Compound  Symmetry  Theory  Remark  Result
SrCaB5O9Cl·H2O  P1  r2SCAN meta-GGA  signs depend on the cell's orientation  piezo constant e11 0.31 C m⁻²; piezo constant e12 0.04 C m⁻²; piezo constant e13 0.24 C m⁻²; piezo constant e14 -0.16 C m⁻²; piezo constant e15 -0.06 C m⁻²; piezo constant e16 -0.14 C m⁻²
P2PdS6  C2, #5  r2SCAN+rVV10 and r2SCAN  signs depend on the cell's orientation  piezo constant e14 -0.02 C m⁻²; piezo constant e16 -0.26 C m⁻²; piezo constant e21 -0.26 C m⁻²; piezo constant e22 0.27 C m⁻²; piezo constant e23 0.00 C m⁻²; piezo constant e25 -0.02 C m⁻²
AlCdSSb  R3m, #160  r2SCAN+rVV10 and r2SCAN  signs depend on the cell's orientation  piezo constant e15 0.06 C m⁻²; piezo constant e22 0.04 C m⁻²; piezo constant e31 -0.15 C m⁻²; piezo constant e33 -0.39 C m⁻²
Ga4Sb2SeSn  I-42m, #121  r2SCAN+rVV10 and r2SCAN  signs depend on the cell's orientation  piezo constant e14 -0.37 C m⁻²; piezo constant e36 -0.32 C m⁻²
Na4Se4Sn  P-42_1c, #114  r2SCAN+rVV10 and r2SCAN  signs depend on the cell's orientation  piezo constant e14 0.17 C m⁻²; piezo constant e36 0.07 C m⁻²
ordered Mg0.75Cd0.25O  Pmn2_1, #31  r2SCAN meta-GGA  signs depend on the cell's orientation  piezo constant e15 0.42 C m⁻²; piezo constant e24 0.43 C m⁻²; piezo constant e31 0.65 C m⁻²; piezo constant e32 0.67 C m⁻²; piezo constant e33 -1.52 C m⁻²
Ca(SCN)2·4H2O  P3_221, #154  r2SCAN+rVV10 and r2SCAN  signs depend on the cell's orientation  piezo constant e11 -0.02 C m⁻²; piezo constant e14 0.00 C m⁻²
CrO6WY  Pna2_1, #33  r2SCAN+U and HSE06  signs depend on the cell's orientation  piezo constant e15 -0.35 C m⁻²; piezo constant e24 0.19 C m⁻²; piezo constant e31 -0.28 C m⁻²; piezo constant e32 0.15 C m⁻²; piezo constant e33 0.07 C m⁻²